Calculated properties

- gaseous Ni(Me-amd)2, name: bis(N,N'-dimethylacetamidinato)nickel: binary-encounter-Bethe (BEB) theory on G0W0 levels//ωB97X-D3(BJ) (remark: not checked against measurements) total electron-impact ionization cross section Q_ion(50 eV) 34.4 Å², total electron-impact ionization cross section Q_ion(70 eV) 36.7 Å², total electron-impact ionization cross section Q_ion(100 eV) 36.3 Å², total electron-impact ionization cross section Q_ion(200 eV) 29.8 Å², total electron-impact ionization cross section Q_ion(500 eV) 18.2 Å², total electron-impact ionization cross section Q_ion(1000 eV) 11.2 Å²
- second transition state in the aqueous cleavage of the Hf-N bond of Hf(NH2)3-NHHf(NH2)3 (a cluster model of a nitrogen-rich nitride of Hf) by H2O2 (keeping its O-O bond), 3 further explicit waters, etchant at 1 mol/L, a path on which the metal first binds the new group; at this point: H transfer: ωB97M-V/SMD//B3LYP-D4 Hf-N Wiberg bond order (bond to the leaving group) 0.41, intrinsic atomic orbital (IAO) charge on the Hf center 1.48 e, partial charge on the leaving nitrogen from intrinsic atomic orbital analysis -0.94 e
- cubic ZnCu (Pm-3m, no. 221), (110) cleavage, cleaved between atomic layers 2.06 Å apart, each surface terminated by both Cu and Zn: r2SCAN+rVV10 on r2SCAN geometries (remark: not checked against measurements) relaxed work of separation W_sep in the 1×1 surface cell (both surfaces combined) 3.21 J m⁻², rigid decohesion energy (sum over both surfaces, no relaxation) 3.25 J m⁻², maximum traction under rigid separation (estimated at the r2SCAN peak-traction opening) 20.9 GPa
- amorphous oxide of Ga and Zn in the atomic ratio 5:1, Ga atom (bonded to 5 O; 3.48 Å from the defect) at an O vacancy with one H 2.1 Å away (charge -1; as H on metal; the missing O was bonded to 3 Ga; the metals nearest to the vacant site are Ga at 1.5 Å, Ga at 1.7 Å, Ga at 2.5 Å, Ga at 3.5 Å and Zn at 3.5 Å): LAK on r2SCAN geometries (remark: such values missed their lab check; a learned potential made the glass; metals trap two of the electrons) C_Q(⁷¹Ga) 15.5 MHz
- Ge(110) with a single hydrogen atom chemisorbed on each first-layer germanium atom, etch step (*Ge)(*GeH)2GeH + F2(g) → (*Ge)(*GeH)2GeF + HF(g) (F2 replacing H), 1.36 nm² slab model: r2SCAN+rVV10 (remark: not checked against measurements) ΔE_rxn with reactants and products at infinite separation -6.06 eV
- hydroxyl-terminated monoclinic HfO2(-111) with 2.3 terminal and 2.3 bridged OH per nm², band of the antisymmetric C-F stretch of CF bonded to C and two F (the higher in wavenumber of 2 such; one mode per cell) at the reacting site after the step OH* + CF3COOH → O2CCF3* + H2O, A_cell = 1.3 nm²: rev-vdW-DF2 (remark: such values missed their lab check in r2SCAN+rVV10; the product may have lower forms) harmonic wavenumber 1171 1/cm
- 4H-SiC, Ta interstitial defect (Ta(i)), 4H polytype, charge +2, spin 1/2, about Cs symmetry, nucleus: Si with 4 C at 1.84 to 2.01 Å and 1 Ta at 2.51 Å, 2.51 Å from the atom with the most spin, mean of 2 alike: DD-PBE0 on HSE06 geometries site spin magnetisation (Voronoi-cell integration) 0.036 electrons
- Si(110) slab with H atoms on the remaining surface sites, loss peak (mostly the Si-H stretch of SiH bonded to three Si; the higher in wavenumber of 2 such) in the infrared difference spectrum (after less before, reacting groups only, field normal to the surface, 20 cm-1 line width) of the step SiH2Cl* → SiH* + HCl(g) (at two bonded surface atoms (Si-SiH2Cl and Si-H)), A_cell = 1.3 nm²: r2SCAN+rVV10 (remark: not checked against measurements; the product may have lower forms) loss of infrared intensity per cell, expressed as that of a single line of equal height 8.6 km/mol
- rhombohedral IGZO (ZnInGaO4) (R3m, #160), substitutional Er on the In site, ordered model, neutral, 1e20 defects/cm³: r2SCAN + T-matrix and Boltzmann transport (remark: this method missed its lab check; the real, disordered material conducts heat much less well) average rate of phonon scattering by defects at 1.5 THz from bond-stiffness changes alone 0.093 ns⁻¹
- parallel bilayer of GaSe-type AlSe on PtSe2 midway between AbC AbbA and AbC BccB stacking, stacking written from the bottom layer up, anion sites capitalized, lattice mismatch fully accommodated by strain: optB86b-vdW (remark: not checked against measurements; sensitive to the choice of valence shells) energy relative to AbC AbbA stacking 18.03 meV per unit cell, d_int (distance between the layers' facing atomic planes) 3.249 Å
- layered hexagonal (held flat) ZnO with Sc on 12.5% of the cation sites and compensating vacancies on 6.25% of the cation sites, stress-free, one quasi-random Zn39Sc6O48 cell: LDA (remark: the same calculation in HSE06 missed its lab check) computed energy band gap (counting any defect levels) 1.43 eV
- H-terminated Si0.5Ge0.5(100)-(2×1) (one H per dimer atom) after addition of 4.9 HF per nm², recoil ejection of GeH2SiF3 from the surface, single 4.507 eV recoil event, entire GeH2SiF3 fragment knocked perpendicularly away from the surface, initially held by 1 Ge–Si bond with its Ge atom 1.66 Å lower than the highest atom, lateral cell area 1.22 nm², 0 K: r2SCAN molecular dynamics (remark: may be off, as the trajectory didn't conserve energy well) potential energy gained by the system at time 22.3 fs 0.49 eV, potential energy gained by the system at time 47.8 fs 1.17 eV, potential energy gained by the system at time 76.3 fs 1.89 eV, potential energy gained by the system at time 110.8 fs 2.44 eV, potential energy gained by the system at time 161.8 fs 2.78 eV, potential energy gained by the system at time 404.8 fs 3.06 eV
- substitutional chlorine impurity (Cl_O) in an amorphous oxide of Ga and Zn in the atomic ratio 1:1, at an O position whose bonds measured 1.85 and 1.89 Å to Ga and 1.97 Å to Zn before the defect was introduced: HSE06 (relaxed in HSE06) (remark: a learned potential made the glass; not checked against measurements; one site in one model) O vacancy filling energy relative to ½Cl2 (q = 0 empty, q = +1 filled, EF at the CBM, negative if exothermic) -1.55 eV, O vacancy filling energy relative to ½Cl2 (q = +2 empty, q = +1 filled, EF at the CBM, negative if exothermic) -1.98 eV
- gas-phase ion-pair formation e⁻ + AlCl(NMe2)2 → AlCl(NMe2)⁻ + NMe2⁺ (rearranged) + e⁻: B2GP-PLYP-D3(BJ)//ωB97X-D3(BJ) (remark: not checked against measurements) thermodynamic threshold energy at 0 K 7.97 eV
- Ge substituting for Al at the Σ3 (111)[1-10] symmetric tilt grain boundary in CsCl-type RuAl, one solute atom per 0.62 nm²: RPBE (remark: not checked against measurements; the fracture surfaces are metastable) Rice-Wang embrittlement energy per solute atom, signed negative for embrittlers and positive for cohesion enhancers, solute at its lowest-energy site on either fracture surface -0.75 eV
- corundum (Al2O3), Mg–N defect pair (Mg(Al)–N(O)), C1-symmetric defect with net charge +1: PBEsol at r2SCAN's lattice N–O bond length at the defect 1.439 Å, mean separation of the defect's magnesium atom from 2 neighbouring oxygen atoms 1.886 Å
- (101) surface of α-cristobalite SiO2 with 4.9 Q³ silanols/nm², band of the symmetric C-H stretch of CH3 bonded to C (one mode per cell) at the reacting site after the step O-SiMe3* + ZnEt2 → O-ZnEt* + SiMe3Et (earlier: SiMe3(NMe2) binds at O-H and loses NMe2 as HNMe2), A_cell = 1.6 nm²: PBEsol (remark: not checked against measurements; the product may have lower forms; rough, from few k-points) IR intensity per cell summed over both in-plane directions 30 km/mol
- amorphous oxide with a metal composition of In:Ga:Zn = 2:3:1, O atom (bonded to 1 In, 1 Ga and 2 Zn at 1.92 to 2.29 Å), no defects, quench #5: r2SCAN (remark: such values missed their lab check; a learned potential made the glass) ¹⁷O C_Q -2.24 MHz, quadrupolar asymmetry parameter ηQ 0.49
- reaction Cu(dmap)* → Cu(CH3N(CH2)CH2CH(CH3)O)* + H* on Al/Cu-terminated θ-CuAl2(101), dmap: 1-dimethylamino-2-propoxide: RPBE//rev-vdW-DF2 (remark: this method puts whole depositions too far uphill; the surface itself rearranges) reaction energy for separately adsorbed reactants and products 0.36 eV
- layered hexagonal (held flat) GaN with Gd on 33.3% of the cation sites, clamped to the wurtzite phase's (0001) plane at -1% biaxial strain, one quasi-random Ga32Gd16N48 cell: LDA (remark: not checked against measurements) a-axis lattice parameter 3.339 Å, c-axis lattice parameter 5.457 Å
- phosphosilicate glass (PSG) with P:Si = 1:8 (Si32P4O74 model), reaction P=O + HCl → P(Cl)-OH of one molecule with one P=O bond, a 1.45-Å double bond chosen so that both the transition state and the product are low in energy, with 4 O on the attacked P and 1 P on the double-bonded O: PBE0-D3(BJ) on r2SCAN+rVV10 geometries (remark: the glass is a bond-switching model) computed Γ-point band gap of the cell before the molecule is introduced 7.79 eV, computed cell bandgap at the Γ point with the molecule adjacent, prior to reaction 7.17 eV, computed HOMO–LUMO gap of the product cell at Γ 7.46 eV
- gaseous Pt(MeCp)Me2, name: dimethyl(methylcyclopentadienyl)platinum: G0W0@ωB97X-D3(BJ)//ωB97X-D3(BJ) (remark: not checked against measurements) BE of occupied level 1 (levels counted from the highest, degeneracies grouped) 6.9 eV, BE of occupied level 2 (levels counted from the highest, degeneracies grouped) 8.2 eV, BE of occupied level 3 (levels counted from the highest, degeneracies grouped) 8.6 eV, BE of occupied level 4 (levels counted from the highest, degeneracies grouped) 8.7 eV, BE of occupied level 5 (levels counted from the highest, degeneracies grouped) 9.0 eV, BE of occupied level 6 (levels counted from the highest, degeneracies grouped) 9.3 eV
- isolated Mn adatom on a 1T-SnS2 monolayer: r2SCAN+rVV10 (remark: may depend on the cell and k-mesh) nearest-neighbor S distance at the saddle point of the minimum-barrier hop 2.32 Å, height above the topmost atom of the clean surface at the saddle point of the lowest-barrier hop 1.04 Å, Bader charge at the saddle point of the lowest-barrier hop 1.18 e, size of the adatom's Hirshfeld spin moment at the activated state of the easiest hop 4.51 μB
- amorphous In-Zn oxide (In:Zn = 2:1), In atom (bonded to 5 O; 3.96 Å from the defect) at interstitial H (charge -1; as a hydroxyl; nearest metals Zn at 2.3 Å, In at 2.5 Å, In at 2.7 Å, In at 2.8 Å and In at 2.9 Å): LAK on r2SCAN geometries (remark: such values missed their lab check, which had only other elements; a learned potential made the glass; it may ionize in a larger cell; metals trap two of the electrons, and in HSE06 such forms are almost never as stable as charge +1) ¹¹⁵In nuclear quadrupole coupling constant (C_Q) -146 MHz
- cluster of 5 Mg atoms on the bare TiN(100) surface, lowest-energy structure found, unreacted with the surface: PBEsol (remark: the same calculation in r2SCAN+rVV10 missed its lab check; a larger cell may hold a lower, longer shape; the flat form may be barely stable, or a saddle) energy per atom to break the cluster up completely into isolated adatoms on the surface 0.62 eV, E_(N−1) + E1 − EN (adsorbed clusters and isolated adatom) 0.63 eV, energy per metal atom referenced to the bulk phase of the metal 0.38 eV, Eb = (E_slab + n E_atom − E_cluster/slab)/n 1.34 eV, E_3 + E_2 − EN (adsorbed clusters, N the total number of atoms) 1.19 eV
- Pd_1 on Mg(0001): r2SCAN+rVV10 energy change on exchange with a surface atom -1.183 eV
- amorphous oxide of Ga and Zn in the atomic ratio 1:2, Zn atom (bonded to 4 O; 2.23 Å from the defect) at interstitial H (charge -1; as a hydroxyl; nearest metals Zn at 2.2 Å, Zn at 2.4 Å, Zn at 2.5 Å, Zn at 2.6 Å and Zn at 2.7 Å): r2SCAN (remark: such values missed their lab check; a learned potential made the glass; metals trap two of the electrons, and in HSE06 such forms are almost never as stable as charge +1; includes a lasting rearrangement of the glass) ⁶⁷Zn NQCC (C_Q) 21.3 MHz, quadrupolar asymmetry parameter ηQ 0.54
- an extra H atom in amorphous Ta50Si20N30, in one cell, at the highest saddle of the easiest endless path, with nearby atoms Si 1.53, Ta 2.23, Ta 2.41 Å away, without zero-point energy: PBEsol on rescaled r2SCAN geometries (remark: not checked against measurements; for H in metallic glasses such barriers are mostly above the measured ones; a learned potential made the glass) permeability activation energy EΦ per atom referenced to H2(g) 0.82 eV, energy barrier to diffusion E_diff 1.09 eV
- cubic Co (Fm-3m, no. 225), freestanding [111]-oriented nanowire, 0.47 nm in diameter,, 10-atom repeat unit: RPBE on rescaled PBEsol geometries (remark: partly reconstructed from the ideal cut; a lower magnetic state may have been missed) electronic density of states at the Fermi energy, N(EF) 0.869 states/(eV atom)
- antipolar orthorhombic Pbca HfO2 with a beryllium cation fraction of 3.12% and a compensating oxygen-vacancy concentration of 1.56% of O sites, film constrained in plane to the (111) net of the polar phase, biaxially strained by -2%, own lowest-energy orientation, alloy modeled by one Hf31BeO63 SQS: r2SCAN+rVV10 average effective coordination number of Be 3.0, mean bond length at Be sites 1.573 Å, average effective coordination number of Hf 6.7, mean bond length at Hf sites 2.116 Å, average effective coordination number of O 3.3, mean bond length at O sites 2.090 Å
- wurtzite AlN(0001) film sandwiched between two Cr(001) electrodes under short-circuit boundary conditions, 8 cation planes thick, bcc Cr strained to fit the film, abrupt single-domain model, at the interface that the polarization points toward: r2SCAN+rVV10 (remark: not checked against measurements) number of contacts from film Al to electrode Cr, normalized by interface area 37.7 per nm², length of the shortest contact between aluminum in the film and chromium in the electrode 2.59 Å, average Al(film)–Cr(electrode) contact distance 2.79 Å
- undercoordinated Si atom (two bonds to Si, one to O, one dangling) near the boundary between the Si(001) substrate and its HfO2-on-nitrided-SiO2 dielectric, 0.4 Å into the Si from interface 4, the lower (001) face of Si against SiO2, total charge 0, reaction: Si• + H2 → Si-H + H: HISS (remark: one path at one site in one model; the same calculation in HSE06 missed its lab check) ΔE_rxn (separated reactants → separated products) 0.81 eV